crystal & case & method & remark & result \\
\hline
substitutional Ru on the Si site 0.6 Å below the Ni-terminated δ-Ni$_{2}$Si(100) surface & c > a > b cell setting & rev-vdW-DF2 & this method missed its lab check on pure metals; the clean slab may be magnetic & formation energy of substitutional Ru on the Si site (referenced to the elemental solids) 2.84 eV \\
single Mo-for-Al substitution in the surface plane of IrAl(110) with mixed Al/Ir termination & - & r2SCAN+rVV10 on rescaled rev-vdW-DF2 geometries & the same calculation in rev-vdW-DF2 missed its lab check on pure metals & formation energy of substitutional Mo on the Al site (referenced to the elemental solids) 2.46 eV; ΔE$_{seg}$ (this site minus the equivalent site at 4.4 Å depth) -1.32 eV \\
Cu in place of one Mo atom 0.6 Å below the Si-terminated Mo3Si(110) surface & - & r2SCAN+rVV10 on rescaled rev-vdW-DF2 geometries & the same calculation in rev-vdW-DF2 missed its lab check on pure metals & formation energy of substitutional Cu on the Mo site (referenced to the elemental solids) 0.97 eV; ΔE$_{seg}$ (this site minus the equivalent site at 4.1 Å depth) -0.88 eV \\
C_Ti point defect 1.3 Å beneath the Al-terminated (110) surface of γ-TiAl & orientation in four-atom-cell notation, C does not stay on the site upon relaxation & BEEF-vdW on rescaled rev-vdW-DF2 geometries & the same calculation in rev-vdW-DF2 missed its lab check on pure metals; metastable, as a structure with a displaced host atom lies lower & reaction energy for C substitution on the Ti site, consuming CH$_{4}$(g) and producing 2 H$_{2}$(g) and Ti(s) 2.99 eV; ΔE$_{seg}$ (this site minus the equivalent site at 4.2 Å depth) 0.18 eV \\
one I atom filling a monovacancy 4.6 Å beneath the W(100) surface & - & RPBE on rescaled rev-vdW-DF2 geometries & the same calculation in rev-vdW-DF2 missed its lab check on pure metals & substitution energy ΔE$_{sub}$ (I source: HI gas minus 0.5 H$_{2}$, W sink: solid W) 5.91 eV \\
one B atom filling a monovacancy 2.3 Å beneath the Pt(111) surface & B shifts off the site during geometry optimization & RPBE on rescaled rev-vdW-DF2 geometries & the same calculation in rev-vdW-DF2 missed its lab check on pure metals & substitutional impurity formation energy (μ_B set by gaseous BH$_{3}$ minus 3/2 H$_{2}$, μ_Pt by bulk solid Pt) -1.55 eV; ΔE$_{seg}$ (this site minus the equivalent site at 4.6 Å depth) -0.56 eV \\
chlorine replacing one titanium atom 4.6 Å below the C54 TiSi$_{2}$(131) surface terminated by silicon and titanium & a < b < c setting, Cl relaxes off-site & rev-vdW-DF2 & this method missed its lab check on pure metals; a host atom moved far off its site; metastable, as a structure with a displaced host atom lies lower & substitution energy ΔE$_{sub}$ (Cl source: HCl gas minus 0.5 H$_{2}$, Ti sink: solid Ti) 4.97 eV \\
one P atom filling a monovacancy 3.8 Å beneath the Ir(100) surface & - & rev-vdW-DF2 & this method missed its lab check on pure metals; the real surface reconstructs, unlike this one & substitutional impurity formation energy (μ_P set by gaseous PH$_{3}$ minus 3/2 H$_{2}$, μ_Ir by bulk solid Ir) 1.13 eV \\
Ta-site B in amorphous Ta$_{36}$Si$_{14}$N$_{50}$ & mean value over the sites sampled & PBEsol on r2SCAN geometries & not checked against measurements; a learned potential made the glass; only 1 site gave a value & ΔE$_{sub}$, reference: bulk B, bulk Ta 1.53 eV \\
one W atom filling a monovacancy 2.4 Å beneath the Al(111) surface & - & RPBE on rescaled rev-vdW-DF2 geometries & the same calculation in rev-vdW-DF2 missed its lab check on pure metals & formation energy of substitutional W on the Al site (referenced to the elemental solids) 0.03 eV; ΔE$_{seg}$ (this site minus the equivalent site at 4.7 Å depth) 0.38 eV \\
Cu on Ta's site in amorphous Ta50N32O18 & mean over sites & r²SCAN & not checked against measurements; a learned potential made the glass & ΔE$_{sub}$, reference: bulk Cu, bulk Ta 0.99 eV \\
Ta-site Mg in amorphous Ta$_{4}$N$_{5}$ & mean value over the sites sampled & PBEsol on r2SCAN geometries & not checked against measurements; a learned potential made the glass & ΔE$_{sub}$, reference: bulk Mg, bulk Ta 0.47 eV \\
gallium incorporated at one Si lattice site 1.9 Å beneath the NbSi$_{2}$(10$\bar{1}$2) surface (Si-terminated) & - & BEEF-vdW on rescaled rev-vdW-DF2 geometries & the same calculation in rev-vdW-DF2 missed its lab check on pure metals & substitutional impurity formation energy (μ_Ga set by gaseous GaH$_{3}$ minus 3/2 H$_{2}$, μ_Si by bulk solid Si) -0.53 eV; ΔE$_{seg}$ (this site minus the equivalent site at 4.1 Å depth) 0.20 eV \\
Mo substituting for one Ir atom at a depth of 0.6 Å in Si-terminated IrSi(011) & c > a > b cell setting & r2SCAN+rVV10 on rescaled rev-vdW-DF2 geometries & the same calculation in rev-vdW-DF2 missed its lab check on pure metals & formation energy of substitutional Mo on the Ir site (referenced to the elemental solids) 1.74 eV; ΔE$_{seg}$ (this site minus the equivalent site at 3.5 Å depth) 0.29 eV \\
Ti$_{5}$Si$_{3}$(0001) slab with one Cl atom substituted at the Ti site 0.2 Å below its Si/Ti-terminated surface & Cl shifts off the site during geometry optimization & rev-vdW-DF2 & this method missed its lab check on pure metals & substitution energy ΔE$_{sub}$ (Cl source: HCl gas minus 0.5 H$_{2}$, Ti sink: solid Ti) -0.66 eV \\
single Si antisite atom on the Pt sublattice, 1.0 Å beneath the Si-terminated (011) surface of PtSi & off-site relaxation of Si, indices for a cell with b < a < c & r2SCAN+rVV10 on rescaled rev-vdW-DF2 geometries & the same calculation in rev-vdW-DF2 missed its lab check on pure metals & formation energy of substitutional Si on the Pt site (referenced to the elemental solids) 2.33 eV; ΔE$_{seg}$ (this site minus the equivalent site at 4.0 Å depth) -0.78 eV \\